{"formula": "YNbN2O (010) surface", "sg": "No. 26", "case": "6.2 Å slab", "xc": "DFT (PBEsol)", "IP [eV]": 5.38}